First-principles data

Compound	Case	Method	Remark	γ_surf [J/m2]
face-centered cubic thulium(001) surface	slab thickness = 7.5 Å	r2SCAN meta-GGA	doubtful	0.78